Computed values

1. HfO2 (amorphous, 6.7 surface OH per nm²), surface Hf atom (bonded to 6 O, and to F of the adsorbate; 3.1 Å below the adsorbate-free surface's top heavy atom) beside intact adsorbed XeF2, at a coverage of 0.84/nm²: r²SCAN ΔSCF on r²SCAN+rVV10 geometries (remark: its lab check passed, but had no case like this; one small patch, and a learned potential made the glass; at best metastable, as a reacted form is lower; less sure for a transition metal in a compound) core-level Hf 4f7/2 binding-energy shift (relative to the substrate's own line) 0.42 eV, initial-state part of the Hf 4f7/2 shift (relative to the substrate's own line) 0.27 eV, final-state (screening) part of the Hf 4f7/2 shift (relative to the substrate's own line) 0.15 eV